## adsorbate-free Ir(111), C atom (in C8H20N2Si; bonded to 3 H and C; one of 6 alike) of reacted SiH2(NHtBu)2 (split into C8H20N2Si (on Ir) and 2 × H (on Ir)), surface coverage 0.63 nm⁻²
RPBE ΔSCF on r2SCAN+rVV10 geometries results
remark: its lab check passed, but had no case like this; other products may be lower; the hole is probably overscreened in this small cell; a charge-transfer final state, so the main line may lie higher
core-level C 1s binding energy (from the Fermi level, calibrated to one measured line): 284.83 eV

## hydroxylated (0001) slab of wurtzite ZnO (bridging OH: 5.6 nm⁻²), C atom (in C5H15N2Sn; bonded to 3 H and N; one of 4 alike) of the adsorbed product of the step O-H* + SnMe(NMe2)3 → O-SnMe(NMe2)2* + HNMe2, surface coverage 0.92 nm⁻²
r2SCAN ΔSCF on r2SCAN+rVV10 geometries results
remark: its lab check passed, but had no case like this; the slab has an unscreened polarization field; the slab's own field lowers the top's lines by roughly 0.2 eV against the substrate's; the product may have lower forms
core-level C 1s binding energy (from the vacuum level of the adsorbate-free surface, calibrated to one measured line): 288.92 eV

## α-cristobalite SiO2(101) with 4.9 single silanols per nm², C atom (in C5H5MgO3; bonded to H and 2 C; C-C 1.34 to 1.47 Å) of the adsorbed product of the step O-Mg(C5H5)* + O3 → O-Mg(C5H5O3)* (earlier: MgCp2 binds at O-H and loses Cp as CpH), coverage 0.61 per nm²
HSE06 ΔSCF on r2SCAN+rVV10 geometries results
remark: its lab check passed, but had no case like this; the product may have lower forms
core-level C 1s binding energy (from the vacuum level of the adsorbate-free surface, calibrated to one measured line): 289.54 eV

## adsorbate-free Cu(100), C atom (bonded to 2 O and C) of intact adsorbed acetic acid, surface coverage 0.99 nm⁻²
RPBE ΔSCF on r2SCAN+rVV10 geometries results
core-level C 1s binding energy (from the Fermi level, calibrated to one measured line): 287.60 eV

## adsorbate-free Ta(110), C atom (in CH3; bonded to 3 H, and to 3 Ta of the surface; one of 2 alike) of the adsorbed product of the step AlMe2* → AlMe* + Me* (earlier: AlMe3 monomer dissociates at its bond to Me), surface coverage 0.81 nm⁻²
PBEsol ΔSCF on r2SCAN+rVV10 geometries results
remark: its lab check passed, but had no case like this; the product may have lower forms
core-level C 1s binding energy (from the Fermi level, calibrated to one measured line): 284.19 eV

## hydroxylated monoclinic HfO2(-111) surface (2.3 terminal OH/nm², 2.3 bridging OH/nm²), C atom (bonded to 3 H and B; one of 2 alike) of intact adsorbed BMe3, surface coverage 0.76 nm⁻²
PBEsol ΔSCF on r2SCAN+rVV10 geometries results
remark: its lab check passed, but had no case like this
core-level C 1s binding energy (from the vacuum level of the adsorbate-free surface, calibrated to one measured line): 287.97 eV

## bare Pt(111), C atom (in C5MoO5; bonded to O and Mo, and to Pt of the surface; one of 3 alike) of reacted Mo(CO)6 (split into C5MoO5 (on Pt) and CO (on Pt)), coverage 0.94 per nm²
RPBE ΔSCF on r2SCAN+rVV10 geometries results
remark: its lab check passed, but had no case like this; other products may be lower
core-level C 1s binding energy (from the Fermi level, calibrated to one measured line): 285.20 eV

## bare β-Si3N4(0001), C atom (bonded to N and 3 C; C-N 1.48 Å, C-C 1.54 to 1.57 Å) of intact adsorbed W(NtBu)2(NMe2)2, coverage 0.67 per nm²
r2SCAN ΔSCF on r2SCAN+rVV10 geometries results
remark: its lab check passed, but had no case like this; the surface is metastable, as it has a lower form; partly dissociated, with a bond stretched by over 18%
core-level C 1s binding energy (from the vacuum level of the adsorbate-free surface, calibrated to one measured line): 292.48 eV

## bare bixbyite In2O3(111), C atom (bonded to 3 H and N; one of 8 alike) of intact adsorbed Hf(NMe2)4, coverage 0.56 per nm²
HSE06 ΔSCF on r2SCAN+rVV10 geometries results
remark: its lab check passed, but had no case like this
core-level C 1s binding energy (from the vacuum level of the adsorbate-free surface, calibrated to one measured line): 290.84 eV

## Ru(0001), with a full layer of H in fcc hollows, C atom (in C8H21HfO4; bonded to 2 H, O and C; C-O 1.41 Å, C-C 1.52 Å; one of 3 alike) of reacted Hf(OEt)4 (turned into C8H21HfO4 (with H from the slab, on Ru)), coverage 0.63 per nm²
RPBE ΔSCF on r2SCAN+rVV10 geometries results
remark: its lab check passed, but had no case like this; other products may be lower
core-level C 1s binding energy (from the Fermi level, calibrated to one measured line): 286.01 eV

## hydroxylated (0001) surface of α-Al2O3 with a bridging OH density of 15.3 nm⁻², C atom (in C7H11NZr; bonded to H, 2 C and Zr; one of 5 alike) of the adsorbed product of the step O-H* + O-Zr(C5H5)(NMe2)2* → (O)2Zr(C5H5)(NMe2)* + HNMe2 (earlier: ZrCp(NMe2)3 binds at O-H and loses NMe2 as HNMe2), surface coverage 0.73 nm⁻²
PBEsol ΔSCF on r2SCAN+rVV10 geometries results
remark: its lab check passed, but had no case like this; the product may have lower forms
core-level C 1s binding energy (from the vacuum level of the adsorbate-free surface, calibrated to one measured line): 288.52 eV

## AlN(0001) with 75% F coverage relative to the top-layer Al sites, C atom (bonded to H, N and C; C-N 1.35 Å, C-C 1.38 Å) of intact adsorbed pyridine, surface coverage 1.00 nm⁻²
HSE06 ΔSCF on r2SCAN+rVV10 geometries results
remark: its lab check passed, but had no case like this; the slab has an unscreened polarization field; the slab's own field lowers the top's lines by roughly 0.55 eV against the substrate's; a bond of the surface opens
core-level C 1s binding energy (from the vacuum level of the adsorbate-free surface, calibrated to one measured line): 291.59 eV

## hydroxylated anatase TiO2(001), with 4.7 terminal OH per nm², C atom (in C8H20N2Ti; bonded to 3 H and C; one of 4 alike) of the adsorbed product of the step O-H* + O-Ti(NEt2)3* → (O)2Ti(NEt2)2* + HNEt2 (earlier: Ti(NEt2)4 binds at O-H and loses NEt2 as HNEt2), coverage 0.78 per nm²
HSE06 ΔSCF on r2SCAN+rVV10 geometries results
remark: its lab check passed, but had no case like this; the real surface's full reconstruction is left out; the product may have lower forms
core-level C 1s binding energy (from the vacuum level of the adsorbate-free surface, calibrated to one measured line): 290.22 eV

## hydroxylated monoclinic ZrO2(-111) surface (4.5 bridging OH/nm²), C atom (in C7H11NZr; bonded to H, 2 C and Zr; one of 5 alike) of the adsorbed product of the step O-H* + O-Zr(C5H5)(NMe2)2* → (O)2Zr(C5H5)(NMe2)* + HNMe2 (earlier: ZrCp(NMe2)3 binds at O-H and loses NMe2 as HNMe2), surface coverage 0.75 nm⁻²
r2SCAN ΔSCF on r2SCAN+rVV10 geometries results
remark: its lab check passed, but had no case like this; the product may have lower forms
core-level C 1s binding energy (from the vacuum level of the adsorbate-free surface, calibrated to one measured line): 289.02 eV

## clean MgO(100) slab, C atom (bonded to H, O and 2 C) of intact adsorbed iPrOH, surface coverage 0.71 nm⁻²
HSE06 ΔSCF on r2SCAN+rVV10 geometries results
core-level C 1s binding energy (from the vacuum level of the adsorbate-free surface, calibrated to one measured line): 291.36 eV

## adsorbate-free W(110), C atom (bonded to 2 H, C and Zn) of intact adsorbed ZnEt2, surface coverage 0.88 nm⁻²
PBEsol ΔSCF on r2SCAN+rVV10 geometries results
remark: its lab check passed, but had no case like this; at best metastable, as a reacted form is lower
core-level C 1s binding energy (from the Fermi level, calibrated to one measured line): 283.17 eV

## H-covered Si(100)-p(2×1) with all dimers doubly occupied (one H per dimer Si), C atom (in C6H14O3V; bonded to H, O and 2 C; one of 2 alike) of the adsorbed product of the step Si-H* + VO(OiPr)3 → Si-VO(OiPr)2* + iPrOH, surface coverage 0.85 nm⁻²
r2SCAN ΔSCF on r2SCAN+rVV10 geometries results
remark: its lab check passed, but had no case like this; the product may have lower forms
core-level C 1s binding energy (from the vacuum level of the adsorbate-free surface, calibrated to one measured line): 291.24 eV

## fluorinated bixbyite Y2O3(111) surface (3.1 bridging F/nm²), C atom (in C5H7O2; bonded to O and 2 C; one of 2 alike) of reacted acetylacetone (enol) (split into C5H7O2 (on Y) and H (on O)), surface coverage 0.52 nm⁻²
HSE06 ΔSCF on r2SCAN+rVV10 geometries results
remark: its lab check passed, but had no case like this; other products may be lower; less sure, as electrons probably drifted into a level that the hole pulls down
core-level C 1s binding energy (from the vacuum level of the adsorbate-free surface, calibrated to one measured line): 292.08 eV

## pristine (010) facet of Pnma NiSi (smallest lattice constant b), C atom (in C6H7; bonded to 3 C, and to Ni of the surface) of reacted Pt(MeCp)Me3 (split into C2H6Pt (on Ni and Si), C6H7 (on Ni and Si) and CH3 (on Si)), surface coverage 0.89 nm⁻²
RPBE ΔSCF on r2SCAN+rVV10 geometries results
remark: its lab check passed, but had no case like this; the thin slab distorts; the surface is metastable, as it has a lower form; other products may be lower
core-level C 1s binding energy (from the Fermi level, calibrated to one measured line): 284.52 eV

## bare Mo(110), C atom (bonded to 2 H, N and C; one of 4 alike) of intact adsorbed Zr(NEtMe)4, coverage 0.65 per nm²
RPBE ΔSCF on r2SCAN+rVV10 geometries results
remark: its lab check passed, but had no case like this
core-level C 1s binding energy (from the Fermi level, calibrated to one measured line): 285.56 eV

## bare C54-TiSi2(001), C atom (in C9H24N3Ti; bonded to 3 H and N; C-N 1.44 Å) of reacted Ti(NEtMe)4 (split into C9H24N3Ti (on Si and Ti) and C3H8N (on Ti)), coverage 0.64 per nm²
r2SCAN ΔSCF on r2SCAN+rVV10 geometries results
remark: its lab check passed, but had no case like this; the thin slab distorts; the surface is metastable, as it has a lower form; other products may be lower
core-level C 1s binding energy (from the Fermi level, calibrated to one measured line): 285.79 eV